Within DFT (r2SCAN), La_i in LaSi2 (space group I41/amd) (remark: this method missed its lab check on diffusion in compounds; its lowest form is La on Si's site plus Si interstitial; a lower path may exist) is found to have a basal-plane migration energy of 1.06 eV, a Q⊥c (formation plus migration), stoichiometric crystal at 300 °C of 8.21 eV, an Em (⊥ c) from the lowest metastable minimum on the path of 0.22 eV, an activation energy for migration along [001] of 1.26 eV, an activation enthalpy for diffusion parallel to c, ΔHf + ΔHm, at stoichiometry and 300 °C of 8.40 eV and a diffusion barrier along [001] with the lowest metastable state along the pathway as the energy zero of 1.10 eV.

Within HISS, interstitial hydrogen near the interface between amorphous HfO2 and the underlying amorphous InGaZn4O7 (4.7 Å from interface 1 in a-HfO2, bonded to 1 O for q = +1 and to 3 Hf for q = -1) (remark: one site in one model; shallow levels aren't counted) is found to have a stable charge state across the a-InGaZn4O7 band gap of 1 e.